Simulation summary

Formula & System & Method & Remark & Bond dissociation energy D_0 [eV] \\
\hline
dissociation of CF$_2$CFCF$_2$ into CF$_2$CFCF and F in the gas phase & parent molecule: pentafluoroallyl radical & PBE0-D3(BJ)//ωB97X-D3(BJ) & not checked against measurements & 4.58 \\
the gas-phase dissociation TeH(iPr) → TeH + iPr & - & CCSD(T)//ωB97X-D3(BJ) & not checked against measurements & 2.06 \\
the gas-phase dissociation SnH2(PMe3) → SnH2 + PMe3 & - & r2SCAN-D4//ωB97X-D3(BJ) & not checked against measurements & 1.33 \\
dissociation of gaseous AuI into Au and I atoms & - & r2SCAN-D4//ωB97X-D3(BJ) & not checked against measurements; includes a large, rough spin-orbit shift & 2.44 \\
gas-phase dissociation SnCl2(NEt2) → SnCl(NEt2) + Cl & - & r2SCAN-D4//ωB97X-D3(BJ) & not checked against measurements & 2.47 \\
dissociation of NCO into CN and O in the gas phase & parent molecule: the neutral radical of the isocyanato ligand & B2GP-PLYP-D3(BJ)//ωB97X-D3(BJ) & not checked against measurements & 5.90 \\
dissociation of WH$_2$F$_2$ into WH$_2$F and F in the gas phase & - & r2SCAN-D4//ωB97X-D3(BJ) & not checked against measurements; a ground state's spin is unsure & 5.88 \\
the gas-phase dissociation InCl2(OH2) → InCl2 + H2O & - & CCSD(T)//ωB97X-D3(BJ) & not checked against measurements & 0.61 \\
the gas-phase dissociation HfBr2 → HfBr + Br & - & CCSD(T)//ωB97X-D3(BJ) & not checked against measurements; includes a large, rough spin-orbit shift & 4.50 \\
the gas-phase dissociation RuCl(CO) → Ru(CO) + Cl & - & PBE0-D3(BJ)//ωB97X-D3(BJ) & not checked against measurements; a ground state's spin is unsure & 3.59 \\
gas-phase dissociation GaMe2(OtBu) → GaMe2 + OtBu & - & r2SCAN-D4//ωB97X-D3(BJ) & not checked against measurements & 3.92 \\
gas-phase dissociation tBu-dad → (CH3)3CNCH + (CH3)3CNCH & parent molecule: 1,4-di-tert-butyl-1,4-diazabutadiene & B2GP-PLYP-D3(BJ)//ωB97X-D3(BJ) & not checked against measurements & 3.72 \\
the gas-phase dissociation ZrF4(CO) → ZrF3(CO) + F & - & B2GP-PLYP-D3(BJ)//ωB97X-D3(BJ) & not checked against measurements & 6.49 \\
dissociation of C$_2$HF$_3$ into C$_2$F$_3$ and H in the gas phase & parent molecule: trifluoroethylene & CCSD(T)//ωB97X-D3(BJ) & not checked against measurements & 5.03 \\
the gas-phase dissociation NiF(dmap) → Ni(dmap) + F & dmap: 1-dimethylamino-2-propoxo & r2SCAN-D4//ωB97X-D3(BJ) & not checked against measurements & 5.51 \\
dissociation of GeHF$_2$Cl into GeHFCl and F in the gas phase & - & B2GP-PLYP-D3(BJ)//ωB97X-D3(BJ) & not checked against measurements & 5.38 \\
gas-phase dissociation SnMe3(OAc) → SnMe2(OAc) + CH3 & - & r2SCAN-D4//ωB97X-D3(BJ) & not checked against measurements & 2.66 \\
gas-phase dissociation AcOtBu → OtBu + CH3CO & parent molecule: tert-butyl acetate & r2SCAN-D4//ωB97X-D3(BJ) & not checked against measurements & 3.99 \\
gas-phase dissociation AlCl2(OSiMe3) → AlCl(OSiMe3) + Cl & - & r2SCAN-D4//ωB97X-D3(BJ) & not checked against measurements & 4.95 \\
loss of NH$_2$ from TaCl$_3$(NH$_2$) to give TaCl$_3$ in the gas phase & - & B2GP-PLYP-D3(BJ)//ωB97X-D3(BJ) & not checked against measurements; a ground state's spin is unsure & 4.10 \\
gas-phase dissociation InMe3(thf) → InMe2(thf) + CH3 & thf: tetrahydrofuran & PBE0-D3(BJ)//ωB97X-D3(BJ) & not checked against measurements & 2.73 \\
the gas-phase dissociation Co(SiH3)(CO)4 → Co(SiH3)(CO)3 + CO & - & r2SCAN-D4//ωB97X-D3(BJ) & not checked against measurements & 1.74 \\
the gas-phase dissociation MoCl3(PMe3) → MoCl2(PMe3) + Cl & - & ωB97M-V//ωB97X-D3(BJ) & not checked against measurements; a ground state's spin is unsure & 3.60 \\
the gas-phase dissociation WSF → WS + F & - & r2SCAN-D4//ωB97X-D3(BJ) & not checked against measurements; a ground state's spin is unsure & 6.47 \\
the gas-phase dissociation NEtMe2 → CH2NMe2 + CH3 & parent molecule: ethyldimethylamine & r2SCAN-D4//ωB97X-D3(BJ) & not checked against measurements & 3.06 \\
gas-phase dissociation Sn(SiMe3)Cl3 → SnCl3 + SiMe3 & - & B2GP-PLYP-D3(BJ)//ωB97X-D3(BJ) & not checked against measurements & 3.19 \\
loss of CO from W(CO)(PH$_3$) to give W(PH$_3$) in the gas phase & - & r2SCAN-D4//ωB97X-D3(BJ) & not checked against measurements; a ground state's spin is unsure & 2.39 \\
gas-phase dissociation AsPhCl2 → AsCl2 + Ph & - & B2GP-PLYP-D3(BJ)//ωB97X-D3(BJ) & not checked against measurements & 3.17 \\
gas-phase dissociation ZnEt(NEtMe) → Zn(NEtMe) + C2H5 & - & B2GP-PLYP-D3(BJ)//ωB97X-D3(BJ) & not checked against measurements & 2.94 \\
gas-phase dissociation Hf(CH2SiMe3)Cl3 → HfCl3 + CH2SiMe3 & - & PBE0-D3(BJ)//ωB97X-D3(BJ) & not checked against measurements & 3.50 \\
dissociation of SbH$_2$ into SbH and H in the gas phase & - & r2SCAN-D4//ωB97X-D3(BJ) & not checked against measurements & 2.59 \\
the gas-phase dissociation SiF2BrI → SiF2I + Br & - & ωB97M-V//ωB97X-D3(BJ) & not checked against measurements & 4.00 \\